DFT results

HSE06 predicts that Hf₂TiSiC₄ (space group P3m1) (pressure: 8 GPa) has a calculated minimum direct band gap of 1.773 eV. HSE06 predicts that GaAlPBi (space group Pmm2) (at the lattice parameters of GaAlPSb) has a calculated minimum direct band gap of 0.543 eV. evGW0@PBEsol predicts that monoclinic bismuth sesquioxide (+1.6% equibiaxial strain in (001)) has a calculated minimum direct band gap of 3.588 eV. Measurements on unstrained Bi2O3 (β, tetragonal, P-421c) find a band gap of 2.58 eV. PBE0 gives BaMg3Se4 (space group P63/mmc) a calculated minimum direct band gap of 3.140 eV.